{"formula": "substitutional nitrogen impurity (N_O) in amorphous In-Ga-Zn-O of composition In:Ga:Zn = 10:1:1", "case": "oxygen site, original nearest neighbors: Ga 1.83 Å, Zn 1.94 Å, In 2.13 Å", "xc": "HSE06 (relaxed in HSE06)", "remark": "a learned potential made the glass; not checked against measurements, and a related check on crystals missed; the RPA puts such levels lower in energy; one site in one model; may include the glass's own relaxation; the glass itself moved as HSE06 relaxed it", "E_CBM - E(+/−) [eV]": 0.27}
{"formula": "SiHI₃* → SiHI₂* + I* on Co/Si-terminated CoSi(100)", "xc": "r²SCAN+rVV10//rev-vdW-DF2", "remark": "not checked against measurements; an adsorbate has partly split; the slab's lower magnetic state isn't used", "reaction energy with each species adsorbed separately [eV]": -0.70}
{"formula": "p(2×1)-O/Mo(110) (0.5 ML, threefold hollow)", "case": "surface O atom (bonded to 3 Mo, and to Mo of the adsorbate; 0.1 Å above the adsorbate-free surface's top heavy atom) beside intact adsorbed MoO2Cl2, adsorbed at a surface density of 0.89 × 10¹⁴ per cm²", "xc": "r²SCAN+rVV10", "remark": "partly dissociated, with a bond stretched by over 18%", "shortest O–Mo bond length [angstrom]": 2.08, "d_max(O–Mo) [angstrom]": 2.15, "r(O_surf–Mo_ads) [angstrom]": 2.10}
{"formula": "monoclinic HfO₂(1̄11) with hydroxyl coverages of 2.3 OH/nm² (terminal) and 2.3 OH/nm² (bridging)", "case": "reaction O-Hf(NEtMe)3* + O3 → O-Hf(NEtMe)2(NMeCHMe-OOOH)* (oxidant's insertion; following O-H* + Hf(NEtMe)4 → O-Hf(NEtMe)3* + HNEtMe; the grafted Hf is bonded to two O of the surface), surface cell area 1.31 nm²", "xc": "RPBE//r²SCAN+rVV10", "remark": "not checked against measurements", "product energy referenced to the separated reactants [eV]": -1.47, "reaction energy for the lowest-energy site found, from separated reactants to product [eV]": -1.61}
{"formula": "elemental silicon", "case": "In-vacancy pair (In_Si–v_Si), overall spin moment 0 μB when the defect charge is +1, 1 μB when it is 0", "xc": "HISS", "remark": "it has rearranged away from the named sites", "configuration-coordinate difference ΔQ between the q = +1 and q = 0 equilibrium geometries [amu^½ Å]": 0.84, "maximum atomic displacement between charge states +1 and 0 [angstrom]": 0.03}
{"formula": "wz-ZnO with a cation-site Ca concentration of 25%", "case": "(0001) film, equibiaxial strain 0%, one SQS realization (Zn₃₆Ca₁₂O₄₈), single polarization domain", "xc": "r²SCAN+rVV10", "clamped-ion piezoelectric coefficient e33 [C m⁻²]": -0.54, "internal-relaxation part of the piezoelectric stress coefficient e33 [C m⁻²]": 2.37, "C33 (clamped-ion) [GPa]": 250}
{"formula": "amorphous indium gallium oxide (In:Ga = 1:2 in atomic ratio) with interstitial oxygen", "case": "where at net charge 0 the defect is a peroxide dumbbell, its two O ends bound to Ga at 1.90/2.05 Å and 1.97/2.01 Å respectively", "xc": "HISS", "remark": "a learned potential made the glass; not checked against measurements, and a related check on crystals missed; a single hole may be bound too weakly; one site in one model; includes a lasting rearrangement of the glass", "effective U of the defect [eV]": -1.15}
{"formula": "Al,Si-codoped polar orthorhombic (Pca2_1) HfO₂ with Al on 6.25% and Si on 3.12% of the cation sites and compensating vacancies on 1.56% of the O sites", "case": "zero stress, one Hf₂₉Al₂SiO₆₃ special quasirandom structure (SQS)", "xc": "DFT-LDA", "remark": "not checked against measurements", "mean high-frequency relative permittivity": 5.01}
{"formula": "the gas-phase dissociation MoCl5(NH2)⁺ (rearranged) → MoCl4(NH2) + Cl⁺", "xc": "ωB97M-V//ωB97X-D3(BJ)", "remark": "not checked against measurements", "dissociation energy (T = 0 K) [eV]": 5.39}
{"formula": "gas-phase conversion of SiCl(CH₃)₃ to CH₃Si(CH₃)₂SiH₃ via silylation by SiH₄ with release of HCl", "xc": "r²SCAN-D4//ωB97X-D3(BJ)", "remark": "not checked against measurements", "Δ_rH(298 K) [kJ mol⁻¹]": 118.2}
{"formula": "Cl-for-O substitution in amorphous Ga-Zn oxide with 1 Ga to every 5 Zn", "case": "O site with Zn nearest neighbors at 1.90, 1.95, 1.99 and 2.06 Å before doping, E_C − E_F = 0, energies referred to ½Cl₂ and ½O₂", "xc": "DD-PBE0", "remark": "a learned potential made the glass; not checked against measurements; one site in one model", "defect formation energy E^f[X^q] for q = +1 [eV]": 2.18}
{"formula": "amorphous 1:3:2 indium-gallium-zinc oxide", "case": "O atom (bonded to 1 In, 1 Ga and 2 Zn; to 1 In, 1 Ga and 1 Zn without the defect; 2.80 Å from the defect) at interstitial H (charge -1; as H on metal; nearest metals Zn at 1.6 Å, Ga at 1.8 Å, Zn at 2.8 Å, Zn at 2.9 Å and Ga at 2.9 Å)", "xc": "LAK on r²SCAN geometries", "remark": "such values missed their lab check; a learned potential made the glass; usually not the lowest form at this charge", "¹⁷O NMR quadrupolar coupling parameter C_Q [MHz]": -2.31}
{"formula": "dissociation of rearranged NiHCl⁺ into NiH and Cl⁺ in the gas phase", "xc": "ωB97M-V//ωB97X-D3(BJ)", "remark": "not checked against measurements", "dissociation energy (T = 0 K) [eV]": 8.23}
{"formula": "YCu4Al8", "sg": "I4/mmm", "case": "r2SCAN structure", "xc": "r²SCAN + spin-orbit coupling + Boltzmann transport with a constant relaxation time", "remark": "the same calculation in r2SCAN missed its lab check on Hall coefficients for a constant mean free path; a component's sign depends on the scattering that is assumed", "ordinary low-field Hall coefficient R_H for B ∥ a at 295 K (negative for electrons) [×10⁻¹⁰ m³/C]": 4.60, "weak-field ordinary Hall constant at 295 K for a c-axis field (positive if hole-like) [×10⁻¹⁰ m³/C]": 1.65, "orientationally averaged weak-field ordinary Hall coefficient at 295 K [×10⁻¹⁰ m³/C]": 3.62}
{"formula": "bare Co(0001) surface", "case": "ordered monolayer of the phosphonic acid C8H19O3P (R-PO(OH)2 → RPO3* + H2, R = octyl), coverage 3.81 molecules nm⁻², 1 per surface cell", "xc": "r²SCAN+rVV10 on rev-vdW-DF2 geometries", "remark": "not checked against measurements; uncertain by about 0.2 μB", "change in spin moment of the ferromagnetic slab upon adsorption [μB per molecule]": 0.6}
{"formula": "(010) 180° domain wall in orthorhombic Pca21 Hf₀.₅Zr₀.₅O₂", "case": "with the tetragonal pattern reversed and the polar layers shifted by half a cell, cations ordered in planes that alternate along a", "xc": "r²SCAN+rVV10", "remark": "not checked against measurements", "areal energy density of the domain wall [mJ/m²]": 379.9, "areal energy barrier for the whole domain wall to move by one step, oxygen not leaving its cation tetrahedron [mJ/m²]": 298.1, "E_crit for rigid DW motion (0 K, O remaining in its cation tetrahedron) [MV/cm]": 45, "difference in polarization between the two sides of the wall, O staying in its cation tetrahedron [μC/cm2]": 108.0, "dilatation normal to the domain wall [pm]": 5}
{"formula": "amorphous In-Ga-Zn oxide (In:Ga:Zn = 5:1:6)", "case": "In atom (neighbours O at 2.14, 2.14, 2.16, 2.25 and 2.31 Å; nearest metal In at 3.29 Å; 4.64 Å from the defect) at an O vacancy (charge +1; the missing O was bonded to 1 In, 1 Ga and 2 Zn; nearest metals Ga at 1.6 Å, In at 2.1 Å, Zn at 2.2 Å, Zn at 2.9 Å and Zn at 2.9 Å)", "xc": "LAK on r²SCAN geometries", "remark": "a learned potential made the glass; it may ionize in a larger cell; this form is never the stable one in HSE06", "s-projected atomic spin population (PAW sphere) [electrons]": 0.001, "atomic p spin population (PAW sphere) [electrons]": 0.000, "l = 2 spin population in the atom's PAW augmentation sphere [electrons]": 0.000}
{"formula": "gaseous CHFCHCF2", "xc": "ωB97M-V//ωB97X-D3(BJ)", "remark": "not checked against measurements", "adiabatic IP [eV]": 7.51}
{"formula": "the aqueous cleavage of the Si-Si bond of Si(OH)F-Si on an edge of a ten-atom cage cut from silicon and capped with H, as on a (100) face (a cluster model of silicon) by OH⁻", "case": "3 further explicit waters, etchant at 1 mol/L, associative path", "xc": "r²SCAN-D4/SMD//B3LYP-D4", "remark": "this method missed its lab check", "ΔG‡ at 25 °C (maximum rise in G from the reactants or any prior minimum) [kJ mol⁻¹]": 61.7, "decadic logarithm of the Eyring–Polanyi rate per bond in s⁻¹ at 25 °C with etchant at 1 mol dm⁻³": 2.0}
{"formula": "Al,Ga-codoped polar orthorhombic (Pca2_1) Hf₀.₅Zr₀.₅O₂ with Al on 3.12% and Ga on 3.12% of the cation sites and compensating vacancies on 1.56% of the O sites", "case": "unstressed, a single quasi-random Hf₁₅Zr₁₅AlGaO₆₃ supercell, uniform P reversal in which polar and spacer layers trade places", "xc": "DFT-LDA", "remark": "the same calculation in r2SCAN+rVV10 missed its lab check; real films switch at far lower fields", "ideal coercive field from the steepest point of the switching energy profile, forward [MV/cm]": 7.7, "homogeneous-switching coercive field from the path's steepest slope, backward [MV/cm]": 6.7}
{"formula": "H_i in low-density a-InGaZnO₄ (ρ = 5.53 g/cm³)", "case": "averaged over sites, Fermi level at E_C, chemical potential from ½H₂", "xc": "hybrid DFT (HSE06)", "remark": "a learned potential made the glass; not checked against measurements", "defect formation energy E^f[X^q] for q = +1 [eV]": -0.58, "defect formation energy for q = -1, with only the hydride counted at q = -1 [eV]": 0.83}
{"formula": "β-trisilicon tetranitride", "sg": "#176", "case": "C-C pair (C_N–C_Si), charge +2, spin 1/2, on the N site with 3 Si at a mean 1.73 Å, about Cs symmetry, nucleus: N with 3 Si at 1.73 to 1.76 Å, 3.04 Å from the atom with the most spin, mean of 2 alike", "xc": "hybrid DFT (HSE06)", "principal component of A(¹⁴N) with the smallest absolute value [MHz]": 1.77, "¹⁴N principal hyperfine coupling constant (middle by magnitude) [MHz]": 1.78, "largest-magnitude principal component of the nitrogen-14 hyperfine interaction [MHz]": 5.25, "core-polarization contribution to the ¹⁴N isotropic hyperfine coupling constant [MHz]": -0.97}
{"formula": "Cu3Al", "sg": "Pmmn", "case": "interstitial Cu, Cu-Cu dumbbell on Cu's site, oriented about ⟨10-1⟩, with the a axis shorter than b", "xc": "DFT (r2SCAN)", "relaxation volume in a 128-site supercell [Å^3]": 21.6, "net atomic charge of interstitial Cu from Bader analysis [e]": -0.71}
{"formula": "wurtzite AlN co-doped with B (16.7% of cation sites) and Lu (16.7% of cation sites)", "case": "zero stress, one Al₃₂B₈Lu₈N₄₈ special quasirandom structure (SQS)", "xc": "r²SCAN+rVV10", "volume per cation [Å^3]": 21.23, "c/a ratio": 1.558, "mean dimensionless internal parameter, u": 0.3881}